Crystal & System & Functional & Remark & Result \\
\hline
tetragonal P42/nmc ZrO₂ with Gd substituting 6.25% of the cation sites and charge-compensating vacancies on 1.56% of the O sites & lattice-matched to the polar phase's (001) plane under -3% biaxial strain, own minimum-energy orientation, cation disorder from a single Zr₃₀Gd₂O₆₃ SQS & LDA & not checked against measurements; 4f levels left out & calculated Eg (counting any defect levels) 3.89 eV \\
gaseous hexafluoroacetylacetone (enol) (Hhfac) & C atom (bonded to O and 2 C; C-O 1.23 Å, C-C 1.43 to 1.54 Å), one molecule in free space & PBEsol ΔSCF on r2SCAN+rVV10 geometries & - & C 1s photoelectron peak position on a vacuum-referenced binding-energy scale calibrated with one experimental line 294.36 eV; C 1s binding energy shift relative to C bonded to 4 H in gas-phase CH₄ 3.52 eV \\
a-SiO₂ with a surface OH coverage of 4.1 per nm² & reaction [C2H3O2]* + HfCp(OMe)3 → OMe* + [C2H3O2]Hf(C5H5)(OMe)2 (HfCp(OMe)3 = (cyclopentadienyl)trimethoxohafnium) at a full inhibitor layer of acetic acid (bound by AcOH + OH* → C2H3O2* + H2O; 3.4 per nm²), 1.45 nm² supercell, gas pressure 10 Pa & transition-state theory on ωB97M-V//r2SCAN+rVV10 & not checked against measurements; one patch of a glass that a learned potential made; the slab has a lower form; with estimated vibrations & log10 of the rate constant from the adsorbed state in s⁻¹ at 250 °C 6.8 \\
diamond cubic Si & defect pair of a hydrogen interstitial defect and a substitutional zinc impurity (Hᵢ–Zn_Si), charge state 0, total spin 1/2, approximate point group C1 & r2SCAN on HSE06 geometries & probably depends on the cell's size & N↑ − N↓ summed over all H atoms 0.01 electrons; N↑ − N↓ summed over all Si atoms 0.90 electrons; N↑ − N↓ summed over all Zn atoms 0.09 electrons \\
1,2,4-triazole adsorbed on hydroxylated monoclinic ZrO2(-111), with 4.5 bridging OH per nm² & coverage 0.75 per nm², intact & r2SCAN+rVV10 & - & E_def(surface) 0.21 eV; adsorbate distortion energy 0.06 eV; E_int between the deformed adsorbate and surface -1.73 eV; adsorption energy contribution from nonlocal vdW correlation -0.30 eV \\
Si₀.₅Ge₀.₅(100)-(2×1):H surface (one H per dimer atom) & reaction Si-H* + WF6 → Si-WF5* + HF (ligand exchange on a hydrogen-ended surface), surface cell area 1.22 nm² & HSE06-D3(BJ)//r2SCAN+rVV10 & not checked against measurements; a higher saddle may lie on the way; one random arrangement of the alloy & activation energy with respect to the adsorbed reactant 1.79 eV; saddle-point energy relative to the separated reactants 1.38 eV; barrier for the back reaction of the adsorbed products 0.85 eV; Ea,overall incl. desorption (largest energy increase from any state to a later one) 1.79 eV \\
baddeleyite-type HfO₂ & substitutional rhenium on the hafnium site (ReHf), spin state with total moment 1 μB for defect charge -2 and 0 μB for defect charge -3, metastable form of the defect at charge -2 & r2SCAN & one charge is never the lowest (negative U); the host also self-traps holes; such values missed their lab check & emission FWHM at 0 K for hole capture in charge state -3 0.47 eV \\
amorphous In-Ga oxide (In:Ga = 2:1) & In atom (bonded to 4 O; 3.78 Å from the defect) at interstitial H (charge -1; as H on metal; nearest metals Ga at 1.8 Å, In at 1.8 Å, In at 2.9 Å, Ga at 3.0 Å and Ga at 3.3 Å) & r2SCAN & not checked against measurements; a learned potential made the glass; usually not the lowest form at this charge; without the cell's charged background, about 0.2 eV higher per unit of positive charge; with the core hole its sign may differ & In 1s XPS binding energy shift (initial-state approximation) referenced to the mean of all In sites in the defect-free film 0.33 eV; initial-state indium 1s core-electron binding energy minus that of the same atom without the defect 0.25 eV \\
a 4-atom Ni cluster on bare β-Si3N4(0001) & lowest form found, unreacted with the surface & rev-vdW-DF2 & the same calculation in r2SCAN+rVV10 missed its lab check; the surface is metastable, as it has a lower form & island binding energy per atom with respect to well-separated adatoms (> 0 if bound) 0.05 eV; E_(N−1) + E1 − EN (adsorbed clusters and isolated adatom) 0.06 eV; formation energy per atom with respect to bulk metal 0.29 eV; reaction energy for dissociation into adsorbed fragments of 2 and 2 atoms 0.05 eV \\
amorphous Al₂O₃ film on amorphous SiO₂ & O atom (bonded to 1 H at 0.97 Å and 2 Al at 1.86 Å; bonded to the added H; 3.1 Å into the amorphous Al2O3 from the interface) at interstitial H (charge +1; 4.0 Å into the amorphous Al2O3 from the interface) in a stack & r2SCAN ΔSCF on HSE06 geometries & atoms' shifts narrowly missed their lab check; one small model of the interface & ΔBE (O 1s, same atom, with defect minus without) 3.75 eV \\
amorphous Si2N2O & reaction Si-N + NH3 → Si-NH2 + H-N of one molecule with one Si-N bond, at one 1.75 Å bond picked as typical, with the attacked Si bonded to 4 N, and the leaving N to 3 Si at angles of 90° and 151° to the bond & r2SCAN+rVV10 & a learned potential made the glass; other bonds change too & ZPE correction to the energy of the unreacted molecule next to the bond (relative to the free gas and bare glass) 0.19 eV \\
Ga₂O₃ with an amorphous structure & Ga atom (with a share of the trapped electrons; neighbours O at 1.86, 1.94, 1.94 and 2.12 Å; nearest metal Ga at 2.54 Å; 1.7 Å from the defect) at an O vacancy (charge 0; the missing O was bonded to 3 Ga; nearest metals Ga at 1.5 Å, Ga at 1.7 Å, Ga at 2.0 Å, Ga at 2.8 Å and Ga at 3.1 Å) & LAK on r2SCAN geometries & such values missed their lab check; a learned potential made the glass & ⁷¹Ga quadrupolar coupling constant C_Q -16.2 MHz; electric field gradient asymmetry parameter 0.54 \\
MoOCl₃* on Mo(321) & - & detailed balance with unit sticking on rev-vdW-DF2 & this method missed its lab check on binding energies; some starts fell apart, so it may be short-lived & log₁₀ of the desorption rate coefficient in s⁻¹ at 200 °C -48.6; log₁₀ of the desorption rate coefficient in s⁻¹ at 300 °C -36.8; log₁₀ of the desorption rate coefficient in s⁻¹ at 400 °C -28.6 \\
amorphous multicomponent oxide with In, Ga and Zn cations in a mole ratio of 1:1:2 & O atom (bonded to 1 Ga and 3 Zn; 3.19 Å from the defect) at interstitial H (charge -1; as a hydroxyl; nearest metals Zn at 2.4 Å, Zn at 2.5 Å, Zn at 2.6 Å, In at 2.8 Å and Zn at 3.1 Å) & r2SCAN & such values missed their lab check; a learned potential made the glass; it may ionize in a larger cell; metals trap two of the electrons, and in HSE06 such forms are almost never as stable as charge +1 & C_Q (e²qQ/h) of ¹⁷O 3.96 MHz; electric field gradient asymmetry parameter 0.86 \\
Cl on O's site in amorphous InGaZnO4 & at an O site originally bonded to Zn at 1.97 Å, Ga at 2.01 Å, In at 2.11 Å, In at 2.54 Å & r2SCAN & a learned potential made the glass; not checked against measurements; one site in one model; in a larger cell the conduction band may take its electrons; includes a lasting rearrangement of the glass & transition level ε(+/−) measured down from the CBM -0.96 eV \\
single Ge_Sc defect 2.6 Å beneath the Sc-terminated ScSi(010) surface & axes c < a < b & BEEF-vdW on rescaled rev-vdW-DF2 geometries & the same calculation in rev-vdW-DF2 missed its lab check on pure metals; run without spin, though it may be magnetic; reference state: run without spin, though it may be magnetic & segregation energy relative to the equivalent site 4.8 Å below the surface (negative if this site is favored) -0.20 eV \\